At the RPBE level, an ordered alloy with Si on 1 of 8 P sites in indium monophosphide (F-43m, no. 216) (charge-neutral In8P7Si cell with F-43m symmetry, sheared on the (111) plane in the [11-2] direction, remaining stresses relaxed to zero) (remark: not checked against measurements; earlier instabilities weren't tested) shows an ideal shear strength (first maximum of the true stress) of 4.06 GPa, a shear strain (engineering) at peak stress of 38.5 % and a Δτ_ideal/τ_ideal(pure host) of -7.9 %.

At the DFT (r2SCAN) level, 3C-SiC (F-43m) with Tl on 1.56% of the C sites (7.6×10²⁰ cm⁻³) (periodic array of neutral dopants, at the undoped r2SCAN lattice, no spin-orbit coupling) (remark: not checked against measurements; its carriers are neither clearly free nor bound) shows a calculated doping-induced band gap change between the host-like band edges of 0.110 eV.